First-principles data

1. H in W with 8 ppm vacancies at 475 °C: PBE with harmonic transition-state theory and trapping log10 of the apparent D in m²/s -12.18
2. H in Al containing 10000 ppm Sc at 150 °C: PBE with harmonic transition-state theory and trapping log10 of the apparent D in m²/s -9.917
3. H in Al with 1000 ppm Y at 150 °C: PBE with harmonic transition-state theory and trapping log10 of the apparent D in m²/s -9.137
4. H in vacancy-containing Pd (c_vac = 100 ppm, T = 160 °C): PBE with harmonic transition-state theory and trapping log10 of the apparent D in m²/s -9.716